{"formula": "aqueous oxidation of the Si-H bond of Si(OSiH3)2(SiH3)-H (a cluster model of silicon's native oxide) by H2O2 with HCl", "case": "extra explicit H2O: 3, etchant: 1 M and preassociated, oxidation: single-step", "xc": "ωB97M-V/SMD//B3LYP-D4", "remark": "this method missed its lab check", "G(reactant complex) − G(separated reactants) at 25 °C [kJ mol⁻¹]": 33.9, "Gibbs free energy of activation relative to the separated reactants at 25 °C (Si–O and H–O forming, Si–H and O–O breaking, 2 H transferred) [kJ mol⁻¹]": 126.1, "ΔGPC relative to isolated reactants (T = 25 °C) [kJ mol⁻¹]": -441.4}
{"formula": "the aqueous cleavage of the In-N bond of In(OH)F(H2O)-NHIn(OH)2(H2O) (a cluster model of InN) by H3PO4", "case": "3 further explicit waters, etchant at 1 mol/L, a path on which the metal first binds the new group", "xc": "LC-ωPBE-D3(BJ)/SMD//B3LYP-D4", "remark": "this method missed its lab check; includes the metal's uptake of water; the metal may hold too few waters; forms with a further bridge, which can be much lower, were left out", "G(reactant complex) − G(separated reactants) at 25 °C [kJ mol⁻¹]": -76.9, "Gibbs energy of activation Δ‡G for TS1 measured from the isolated reactants (formation of the In-O bond, 25 °C) [kJ mol⁻¹]": -51.7, "G(intermediate) − G(separated reactants) at 25 °C (bond intact, new non-aqua ligand on the metal) [kJ mol⁻¹]": -91.7, "ΔG(separated reactants → TS2) for In–N bond cleavage with transfer of hydrogen at 25 °C [kJ mol⁻¹]": -15.9, "ΔGPC relative to isolated reactants (T = 25 °C) [kJ mol⁻¹]": -113.2}
{"formula": "aqueous oxidation of the Ge-Ge bond of GeH3-GeH3 (a cluster model of germanium) by H2O2 with HF", "case": "extra explicit H2O: 3, etchant: 1 M and preassociated, oxidation: single-step", "xc": "PBE0-D3(BJ)/SMD//B3LYP-D4", "remark": "this method missed its lab check", "G(reactant complex) − G(separated reactants) at 25 °C [kJ mol⁻¹]": 21.5, "Gibbs energy of the transition state relative to the separated reactants (2 Ge-O bonds form, Ge-Ge breaks, O-O breaks and H transfer, 25 °C) [kJ mol⁻¹]": 145.9, "ΔGPC relative to isolated reactants (T = 25 °C) [kJ mol⁻¹]": -327.6}
{"formula": "Si(OSiH3)(OH)2-OH + 2 HF reaction (aqueous, Si-O cleavage, SiO2 cluster model)", "case": "reactants plus 3 explicit H2O, preformed etchant complex conc. 1 M, associative mechanism", "xc": "ωB97M-V/C-PCM//B3LYP-D4", "remark": "this method missed its lab check", "G(reactant complex) − G(separated reactants) at 25 °C [kJ mol⁻¹]": 29.5, "relative Gibbs energy of TS1 (Si-F bond forming and H transfer, 25 °C, separated reactants taken as zero) [kJ mol⁻¹]": 66.4, "Gibbs free energy of the first intermediate (adduct) relative to the separated reactants at 25 °C [kJ mol⁻¹]": 45.8, "ΔG(TS2, 3 H transfers) vs. separated reactants at 25 °C [kJ mol⁻¹]": 53.0, "free energy of intermediate 2 (an adduct) with respect to the isolated reactants at 25 °C [kJ mol⁻¹]": 20.5, "Gibbs free energy of the third intermediate (adduct) relative to the separated reactants at 25 °C [kJ mol⁻¹]": 24.6}
{"formula": "the aqueous cleavage of the Zr-N bond of ZrF3-NH2 (a cluster model of the oxidised surface of a nitride of Zr) by water", "case": "3 further explicit waters, in pure water, hydrolysis", "xc": "DLPNO-CCSD(T)/CBS//B3LYP-D4 plus ωB97M-V/SMD solvation", "remark": "this method missed its lab check; includes the metal's uptake of water; the metal may hold too few waters", "G(reactant complex) − G(separated reactants) at 25 °C [kJ mol⁻¹]": -149.7, "activation free energy ΔG‡ for breaking the Zr-N bond at 25 °C (referenced to infinitely separated reactants) [kJ mol⁻¹]": -102.2, "ΔGPC relative to isolated reactants (T = 25 °C) [kJ mol⁻¹]": -145.9}
{"formula": "Si–N bond cleavage in Si(CH2SiH3)(OH)2-NHSiH3 (a cluster model of SiCN) by aqueous F⁻ in the presence of NH4⁺", "case": "reactants plus 3 explicit H2O, preformed etchant complex conc. 1 M, associative mechanism", "xc": "PBE0-D3(BJ)/SMD//B3LYP-D4", "remark": "this method missed its lab check", "G(reactant complex) − G(separated reactants) at 25 °C [kJ mol⁻¹]": 13.6, "Gibbs energy of activation Δ‡G for TS1 measured from the isolated reactants (formation of the Si-F bond, 25 °C) [kJ mol⁻¹]": 53.5, "Gibbs free energy of the first intermediate (adduct) relative to the separated reactants at 25 °C [kJ mol⁻¹]": 42.6, "TS2 free energy referenced to the free reactants (H-transfer step, T = 25 °C) [kJ mol⁻¹]": 50.9, "free energy of intermediate 2 (an adduct) with respect to the isolated reactants at 25 °C [kJ mol⁻¹]": 32.5, "Gibbs free energy of the third intermediate (adduct) relative to the separated reactants at 25 °C [kJ mol⁻¹]": 39.3}
{"formula": "HF attack on a Si(OH)F2-OSiH3 cluster representing SiO2 with Si–O bond rupture in aqueous medium", "case": "extra explicit waters: 6, etchant: 1 M, mechanism: associative", "xc": "LC-ωPBE-D3(BJ)/SMD//B3LYP-D4", "remark": "this method missed its lab check", "G(reactant complex) − G(separated reactants) at 25 °C [kJ mol⁻¹]": 18.2, "Gibbs energy of activation Δ‡G for TS1 measured from the isolated reactants (formation of the Si-F bond, 25 °C) [kJ mol⁻¹]": 32.5, "Gibbs free energy of the first intermediate (adduct) relative to the separated reactants at 25 °C [kJ mol⁻¹]": 5.2, "free energy of intermediate 2 (an adduct) with respect to the isolated reactants at 25 °C [kJ mol⁻¹]": 32.9, "TS3 free energy vs. free reactants (Si-O bond rupture, 25 °C) [kJ mol⁻¹]": 46.6, "ΔGPC relative to isolated reactants (T = 25 °C) [kJ mol⁻¹]": 19.3}
{"formula": "HF2⁻-induced cleavage of the Sn-O bond in the Sn(OH)3-OSn(OH)2CH3 cluster model of a tin-oxo resist, in aqueous solution", "case": "3 additional explicit water molecules, 1 M etchant, pathway in which the metal first binds the incoming group", "xc": "LC-ωPBE-D3(BJ)/SMD//B3LYP-D4", "remark": "this method missed its lab check; includes the metal's uptake of water; the metal may hold too few waters; forms with a further bridge, which can be much lower, were left out", "G(reactant complex) − G(separated reactants) at 25 °C [kJ mol⁻¹]": -31.1, "Gibbs energy of activation Δ‡G for TS1 measured from the isolated reactants (formation of the Sn-F bond, 25 °C) [kJ mol⁻¹]": -10.2, "relative Gibbs energy of intermediate 1 (bond intact, new group other than H2O on the metal center, 25 °C, separated reactants = 0) [kJ mol⁻¹]": -70.7, "ΔG_TS2 relative to the free reactants (Sn-F bond forming, T = 25 °C) [kJ mol⁻¹]": -30.3, "ΔG(IM2) relative to isolated reactants (bond unbroken, new metal-bound group other than H₂O, T = 25 °C) [kJ mol⁻¹]": -90.5, "TS3 free energy vs. free reactants (Sn-O bond rupture, 25 °C) [kJ mol⁻¹]": -43.3}
{"formula": "the aqueous cleavage of the Si-N bond of Si(NH2)F2-NHSiH3 (a cluster model of silicon nitride) by H2F3⁻", "case": "3 further explicit waters, etchant at 1 mol/L, associative path", "xc": "LC-ωPBE-D3(BJ)/SMD//B3LYP-D4", "remark": "this method missed its lab check", "G(reactant complex) − G(separated reactants) at 25 °C [kJ mol⁻¹]": 32.2, "relative Gibbs energy of TS1 (Si-F bond forming and H transfer, 25 °C, separated reactants taken as zero) [kJ mol⁻¹]": 40.2, "Gibbs free energy of the first intermediate (adduct) relative to the separated reactants at 25 °C [kJ mol⁻¹]": 2.4, "ΔG(TS2, 3 H transfers) vs. separated reactants at 25 °C [kJ mol⁻¹]": 15.7, "free energy of intermediate 2 (an adduct) with respect to the isolated reactants at 25 °C [kJ mol⁻¹]": -39.3, "Gibbs energy of the third activated complex (Si-O bond forming) minus the summed Gibbs energies of the individual reactants at 25 °C [kJ mol⁻¹]": -7.6}
{"formula": "aqueous Si-B bond cleavage of SiF3-BH3⁻ (boron-doped silicon cluster model) by HF2⁻", "case": "extra explicit waters: 3, etchant: 1 M, mechanism: associative", "xc": "DLPNO-CCSD(T)/CBS//B3LYP-D4 plus ωB97M-V/SMD solvation", "remark": "this method missed its lab check; continuum solvation is poor at so high a charge", "G(reactant complex) − G(separated reactants) at 25 °C [kJ mol⁻¹]": 38.6, "relative Gibbs energy of TS1 (Si-F bond forming and H transfer, 25 °C, separated reactants taken as zero) [kJ mol⁻¹]": 73.9, "Gibbs free energy of the first intermediate (adduct) relative to the separated reactants at 25 °C [kJ mol⁻¹]": 70.1, "TS2 free energy referenced to the free reactants (H-transfer step, T = 25 °C) [kJ mol⁻¹]": 111.7, "free energy of intermediate 2 (an adduct) with respect to the isolated reactants at 25 °C [kJ mol⁻¹]": 7.0, "TS3 free energy vs. free reactants (Si-B bond rupture, 25 °C) [kJ mol⁻¹]": 34.6}
{"formula": "Si-H bond of Si(SiH3)(OH)2-H, a cluster model of Si, cleaved in water by F⁻ with NH4⁺", "case": "reactants plus 3 explicit H2O, preformed etchant complex conc. 1 M, associative mechanism", "xc": "DLPNO-CCSD(T)/CBS//B3LYP-D4 plus ωB97M-V/SMD solvation", "remark": "this method missed its lab check", "G(reactant complex) − G(separated reactants) at 25 °C [kJ mol⁻¹]": 17.2, "Gibbs energy of activation Δ‡G for TS1 measured from the isolated reactants (formation of the Si-F bond, 25 °C) [kJ mol⁻¹]": 38.9, "relative Gibbs energy of the intermediate adduct (25 °C, separated reactants taken as zero) [kJ mol⁻¹]": 30.7, "ΔG‡ of TS2 (Si–H scission with H transfer, 25 °C) measured from the separated reactants [kJ mol⁻¹]": 69.8, "ΔGPC relative to isolated reactants (T = 25 °C) [kJ mol⁻¹]": -65.0}
{"formula": "peroxyacetic acid/HF oxidation of the Si-Si bond in the silicon cluster model SiF3-SiH3, in water", "case": "multi-step oxidation pathway, 3 extra explicit waters, 1 mol L⁻¹ pre-associated etchant", "xc": "LC-ωPBE-D3(BJ)/SMD//B3LYP-D4", "remark": "this method missed its lab check", "G(reactant complex) − G(separated reactants) at 25 °C [kJ mol⁻¹]": 24.0, "free energy of TS1 with respect to the isolated reactants at 25 °C (Si–O formation with 3 H transfers) [kJ mol⁻¹]": 29.5, "relative Gibbs energy of the intermediate adduct (25 °C, separated reactants taken as zero) [kJ mol⁻¹]": 25.0, "TS2 free energy at 25 °C referenced to infinitely separated reactants (Si-O bond making, Si-Si and O-O bond breaking) [kJ mol⁻¹]": 67.1, "ΔGPC relative to isolated reactants (T = 25 °C) [kJ mol⁻¹]": -539.2}